DFT results

crystal; space group; functional; B_0 [GPa]
Ag16Cd7TcSi8O32; P1; r²SCAN; 87
tetragonal KNaSmNbO₅; P4/nmm; r²SCAN; 86
9R-BaRuO3; R-3m; r²SCAN; 120
tetragonal ordered Hf₀.₇₅Zr₀.₂₅O₂; P-4m2; r²SCAN; 192
rhombohedral LaUO₄ (lanthanum uranium oxide); R-3m; r²SCAN; 182
orthorhombic Y₂InSe (yttrium indium selenide); Cmcm; r2SCAN+rVV10; 73
monoclinic Li₂B₂Se₅; C2/c; r2SCAN+rVV10; 49
tetragonal PtSi₁₅C₁₆; I-42m; r²SCAN; 224
monoclinic Ta₃Te₄Se₂; C2/m; r2SCAN+rVV10; 38
tetragonal NaTl₃Se₄ (sodium thallium selenide); P4/mcc; r2SCAN+rVV10; 30
CrB-type HfAl; -; r2SCAN+rVV10; 126
T2-MgAl₂C₂; -; r2SCAN+rVV10; 145